We ran r2SCAN+rVV10 on a parallel bilayer of H-WTe2 on SnS2 with its upper layer shifted 7/12 of the cell's long diagonal from AbC CaC stacking (sites lettered from the bottom, anions in capitals, strained to a common lattice, AbC AbA is at 1/3) (remark: not checked against measurements; rough, as the gap is nearly or fully closed) and found that its energy relative to AbC AbA stacking is -0.66 meV per unit cell, its vertical separation between the closest atomic planes of neighboring layers is 3.355 Å and its electrostatic potential of the top vacuum region relative to the bottom one is 197.5 mV.